DFT results

formula; space group; functional; result
FrSr2Ta3O10 (francium strontium tantalum oxide); P4/mmm, No. 123; r2SCAN meta-GGA; "calculated least direct gap 2.91 eV; calculated band gap with spin-orbit coupling 2.49 eV; calculated least direct gap with spin-orbit coupling 2.85 eV"
Bi2ZnTiO6; Cm; r2SCAN+rVV10; mean electron mass 0.50 electron masses